Simulation summary

## MoFe3Si2 (space group P4/mmm), +1.6% uniaxial strain along [001], other dimensions held
MACE-MPA-0 (machine-learned potential) results
energy relative to the unstrained cell: 2.884 meV/atom
uniaxial stress, positive in tension: 4.955 GPa

## Al2TeSe4 (space group I4/m), uniaxial strain ε = -1% along [110]
SOGGA results
energy relative to the unstrained cell: 0.390 meV/atom
uniaxial stress, positive in tension: -0.465 GPa

## ordered AlAs0.5Sb0.5 (space group P-4m2), +1.2% isotropic strain within the (001) plane
PBEsol results
energy relative to the unstrained cell: 2.042 meV/atom
mean in-plane stress, positive in tension: 1.059 GPa

## Ag3Sb (silver antimonide) (space group Pmmn), +2.25% isotropic strain within the (010) plane
PET-OMat-S (machine-learned potential) results
energy relative to the unstrained cell: 5.057 meV/atom
mean in-plane stress, positive in tension: 1.863 GPa